The O atom (of those within 4 Å) whose 1s level changes most at an O vacancy (charge +2) in amorphous In-Ga mixed oxide with a molar In-to-Ga ratio of 2:1 was studied in r2SCAN with a full core hole (remark: such values missed their lab check; a learned potential made the glass; some sites aren't minima in HSE06; some sites include a lasting rearrangement of the glass), where its shift of the onset of the O K-edge absorption (relative to the same atom without the defect, mean over 35 sites) equals -0.10 eV, its shift of the onset of the O K-edge absorption (relative to the same atom without the defect, lowest of 35 sites) equals -1.03 eV, its shift of the onset of the O K-edge absorption (relative to the same atom without the defect, highest of 35 sites) equals 0.80 eV, its scatter (1σ) of the shift of the onset of the O K-edge absorption (over 35 sites) equals 0.44 eV, its shift of the onset of the O K-edge absorption (relative to the same atom without the defect, mean over the 11 sites where it's bonded to 2 In and 1 Ga) equals -0.25 eV and its shift of the onset of the O K-edge absorption (relative to the same atom without the defect, mean over the 7 sites where it's bonded to 2 In and 2 Ga) equals -0.03 eV.
Within r2SCAN with half a core hole, an O atom (neighbours Ga at 1.85 Å (which has 4 O), Ga at 1.91 Å (5 O), Ga at 2.05 Å (5 O); 2.34 Å from the defect) at an O vacancy (charge +2; the missing O was bonded to 1 In and 2 Ga; nearest metals Ga at 2.1 Å, Ga at 2.3 Å, Ga at 2.5 Å, In at 2.9 Å and Ga at 2.9 Å) in amorphous InGaZnO_x (In/Ga/Zn molar ratio 1/4/1) (remark: such values missed their lab check; a learned potential made the glass) is found to have a shift of the onset of the O K-edge absorption (relative to the same atom without the defect) of -0.79 eV and a shift of the centroid of the O K-edge absorption (relative to the same atom without the defect) of -0.30 eV.
Within LAK with a full core hole on r2SCAN geometries, an O atom (neighbours Ga at 2.00 Å (which has 5 O), Zn at 2.10 Å (4 O), In at 2.14 Å (5 O), In at 2.43 Å (6 O); 1.91 Å from the defect) at an O vacancy (charge +2; the missing O was bonded to 2 In and 2 Ga; nearest metals Ga at 2.0 Å, Ga at 2.3 Å, In at 2.5 Å, In at 2.5 Å and Ga at 3.0 Å) in melt-quenched amorphous InGaZnO4 (quench rate 3 K/ps) (remark: such values missed their lab check; a learned potential made the glass) is found to have a shift of the onset of the O K-edge absorption (relative to the same atom without the defect) of 0.01 eV and a shift of the centroid of the O K-edge absorption (relative to the same atom without the defect) of -0.05 eV.